## monoclinic NbMoGe$_{2}$Si$_{2}$ (Pm), -1.5% biaxial strain in the (001) plane
r2SCAN meta-GGA results
DOS within ~0.4 eV of E$_{F}$: 0.294 states/eV per atom
strain-induced change in total energy: 8.292 meV/atom
average in-plane stress (σ$_{xx}$ + σ$_{yy}$)/2 (tensile > 0): -5.749 GPa